| Formula | Case | Method | Electron affinity [eV] | experimental value |
|---|---|---|---|---|
| zinc-blende HgTe | (110) slab, film thickness 11.5 Å | DFT (PBE) | 4.34 | HgTe (F-43m): electron affinity 5.5 eV |